* low-density a-InGaZnO4 (ρ = 4.75 g/cm³), In atom (neighbours O at 2.07, 2.07, 2.11 and 2.20 Å; nearest metal Ga at 3.21 Å; 2.62 Å from the defect) at an O vacancy (charge +2; the missing O was bonded to 3 In; nearest metals In at 2.4 Å, In at 2.6 Å, In at 2.9 Å, Zn at 3.1 Å and In at 4.0 Å): r²SCAN (remark: not checked against measurements; a learned potential made the glass; without the cell's charged background, about 0.2 eV higher per unit of positive charge; with the core hole its sign may differ) In 1s BE shift (initial state only) vs. mean In BE of the defect-free film 0.87 eV, change in the atom's initial-state In 1s binding energy on introducing the defect 0.89 eV
* amorphous In-Ga mixed oxide with a molar In-to-Ga ratio of 2:1, In atom (bonded to 4 O and 1 H; to 6 O without the defect; 2.14 Å from the defect) at an O vacancy holding two H (charge 0; as two H on metals; the missing O was bonded to 4 In; nearest metals In at 2.1 Å, In at 2.2 Å, In at 2.6 Å, In at 2.6 Å and In at 3.5 Å): r²SCAN (remark: not checked against measurements; a learned potential made the glass; with the core hole its sign may differ) In 1s BE shift (initial state only) vs. mean In BE of the defect-free film 0.48 eV, change in the atom's initial-state In 1s binding energy on introducing the defect 0.69 eV
* amorphous mixed oxide of indium, gallium and zinc in the atomic proportions 4:1:1, In atom (neighbours O at 2.00, 2.06, 2.14, 2.16 and 2.40 Å; nearest metal In at 3.04 Å; 2.34 Å from the defect) at an O vacancy (charge +2; the missing O was bonded to 1 In, 1 Ga and 2 Zn; nearest metals In at 2.3 Å, Zn at 2.4 Å, Zn at 2.5 Å, Ga at 3.1 Å and Zn at 3.2 Å): r²SCAN (remark: not checked against measurements; a learned potential made the glass; includes a lasting rearrangement of the glass; without the cell's charged background, about 0.2 eV higher per unit of positive charge; with the core hole its sign may differ) In 1s BE shift (initial state only) vs. mean In BE of the defect-free film 0.25 eV, change in the atom's initial-state In 1s binding energy on introducing the defect 0.65 eV
* amorphous mixed oxide of indium, gallium and zinc in the atomic proportions 3:1:2, In atom (bonded to 4 O; to 5 O without the defect; 3.61 Å from the defect) at interstitial H (charge -1; as a hydroxyl; nearest metals Zn at 2.5 Å, Ga at 2.9 Å, In at 2.9 Å, Ga at 2.9 Å and In at 3.0 Å): r²SCAN (remark: not checked against measurements; a learned potential made the glass; it may ionize in a larger cell; metals trap two of the electrons, and in HSE06 such forms are almost never as stable as charge +1; without the cell's charged background, about 0.2 eV higher per unit of positive charge; with the core hole its sign may differ) In 1s BE shift (initial state only) vs. mean In BE of the defect-free film 0.01 eV, change in the atom's initial-state In 1s binding energy on introducing the defect 0.08 eV
* amorphous In-Ga mixed oxide with a molar In-to-Ga ratio of 1:1, In atom (bonded to 4 O; 3.46 Å from the defect) at an O vacancy holding one H (charge +1; as H on metal; the missing O was bonded to 3 In; nearest metals In at 2.0 Å, In at 2.1 Å, In at 2.5 Å, Ga at 3.2 Å and In at 3.5 Å): r²SCAN (remark: not checked against measurements; a learned potential made the glass; without the cell's charged background, about 0.2 eV higher per unit of positive charge; with the core hole its sign may differ) In 1s BE shift (initial state only) vs. mean In BE of the defect-free film -0.31 eV, change in the atom's initial-state In 1s binding energy on introducing the defect 0.18 eV